[HSE] Ta5Ru3(110) slab (space group P4/mmm, #123), slab thickness = 4.5 Å: vacuum work function = 4.4 eV
[r2SCAN+SOC] ScPtAl (space group Pnma), (001) surface, 11.3 Å film: vacuum work function = 3.6 eV
[r²SCAN] ZrNiGa(10-10) slab (space group P-62m, #189), slab thickness = 17.7 Å: vacuum work function = 3.8 eV
[r2SCAN+SOC] TaMoN(110) slab (space group P4/nmm, #129), slab thickness = 6.5 Å: vacuum work function = 3.8 eV
[HSE03] LaSb, (110) thin film, with a thickness of about 15 Å (remark: doubtful): vacuum work function = 3.5 eV
[LDA] Sn5Se4 (space group P21/c), (010) surface, 5.7 Å film (remark: doubtful): vacuum work function = 4.7 eV
[r²SCAN] Mn2Ge(10-10) slab (space group P63/mmc, #194), slab thickness = 7.1 Å (remark: doubtful): vacuum work function = 4.1 eV
[r2SCAN+D3(BJ)] TaPt(110) slab (space group P4/nmm, #129), slab thickness = 7.1 Å: vacuum work function = 4.7 eV
[GGA-PBEsol] MgMnRhPt, (110) film, about 9 Å thick, with Li for the outermost Mg: vacuum work function = 4.3 eV
[HISS] Hf4Fe(100) slab (space group I4/m, #87), slab thickness = 7.7 Å: vacuum work function = 3.5 eV
[GGA-PBEsol] ZrCoSi (space group Pnma), (100) surface, 16.0 Å film: vacuum work function = 4.8 eV
[r²SCAN] RuRh2Co2Al5(010) slab (space group Cm, #8), slab thickness = 8.2 Å: vacuum work function = 4.8 eV
[GGA-PBEsol] Ti2Pd3Ag (space group P4/mmm), (110) surface, 8.0 Å film: vacuum work function = 4.4 eV
[HSE] Fe5WSi4(110) slab (space group P4/mmm, #123), slab thickness = 5.8 Å: vacuum work function = 4.8 eV
[r2SCAN+SOC] Zn2InSb2(11-20) slab (space group P-3m1, #164), slab thickness = 4.3 Å (remark: doubtful): vacuum work function = 4.7 eV
[PBEsol+SOC] BaSr, (001) thin film, with a thickness of about 10 Å: vacuum work function = 2.5 eV
[r²SCAN] PdNi2Zn3, (110) thin film, about 8 Å thick, with copper in place of the outermost nickel: vacuum work function = 4.7 eV
[optB86b-vdW] Ir2Rh(001) slab (space group I41/amd, #141), slab thickness = 11.4 Å: vacuum work function = 5.5 eV
[GGA-PBEsol] Ba2AuCu(110) slab (space group Amm2, #38), slab thickness = 9.7 Å: vacuum work function = 2.5 eV
[GGA-PBEsol] HfTiGe4(010) slab (space group Amm2, #38), slab thickness = 5.6 Å (remark: doubtful: the cells may differ in a second way, such as a distortion that only some of them made, so their differences needn't come from the stated change): vacuum work function = 4.5 eV
[GGA-PBEsol] Nb2GaC (space group R-3m), (11-20) surface, 7.8 Å film: vacuum work function = 3.6 eV
[r²SCAN] La2Pd6P, (0001) thin film, ~11 Å thick, indexed on the ordered crystal's axes, outermost Pd replaced by Ni: vacuum work function = 3.6 eV
[rev-vdW-DF2] CaRuSn, (100) thin film, film thickness ~9 Å, plane indexed on the ordered lattice: vacuum work function = 3.8 eV
[HSE] Mg4AgGa5 (space group P4/mmm), (101) surface, 8.9 Å film: vacuum work function = 3.9 eV
[LDA] TiNi2Cu(001) slab (space group Pmmn, #59), slab thickness = 8.7 Å: vacuum work function = 4.4 eV
[r²SCAN] layered perovskite Sr2RuO4(100) slab, slab thickness = 9.6 Å: vacuum work function = 3.2 eV
[r²SCAN] Ag2MoBr6, neutral missing Ag atom (VAg) in a sheet, 36-site supercell: vacuum work function = 6.4 eV
[optB88-vdW] SrIrBN(100) slab (space group P4/nmm, #129), slab thickness = 9.4 Å: vacuum work function = 3.4 eV
[HSE] Ti5Sn (space group Cmmm), (100) surface, 6.0 Å film: vacuum work function = 3.8 eV
[TASK] Ga2Sn2Bi (space group I4/mmm), (101) surface, 3.8 Å film: vacuum work function = 4.1 eV
[GGA-PBEsol] Zr2InAl(110) slab (space group P4/mmm, #123), slab thickness = 4.3 Å: vacuum work function = 3.7 eV
[GGA-PBEsol] Rb4Hg2O (space group C2/m), (010) surface, 4.2 Å film: vacuum work function = 2.1 eV